Q: What does DFT (r2SCAN) give for Y6CO2N3 (C2/m, #12)?
A: The spectral width of the indefinite-permittivity range is 0.00 eV and the mean imaginary part of the interband dielectric function from 800 to 2500 nm is 1.3.

Q: What does DFT (r2SCAN) give for intermetallic MgIr5Zn6 (Immm, #71)?
A: The spectral width of the indefinite-permittivity range is 0.00 eV and the mean imaginary part of the interband dielectric function from 800 to 2500 nm is 32.